Calculated properties

[HISS] tetragonal Fe4PdPt4 (I4/mmm, tetragonal): computed bandgap energy = 0.00 eV
[DFT (PBEsol)] La6ZnIn5 (Cmmm): computed bandgap energy = 0.00 eV